DFT results

1. monoclinic Ba2CaB2N4 [C2/m]: r2SCAN+rVV10 heat of formation -1.33 eV atom⁻¹